{"compound": "UTcC2 (uranium technetium carbide)", "space_group": "Pnma, #62", "system": "(001) facet, d_slab = 11.0 Å", "method": "r2SCAN", "mean nearest-neighbour distance [Å]": 2.112, "slab thickness between the outermost nuclei [Å]": 10.28, "shortest interatomic contact [Å]": 1.901}